| crystal | case | method | remark | energy of mixing from BiBr3 and BiCl3 as such sheets [meV/atom] |
|---|---|---|---|---|
| ordered BiBr0.5Cl2.5 | two-dimensional (2D) nanosheet | LAK | doubtful: the cell and its end members may not have kept one structure | 0.064 |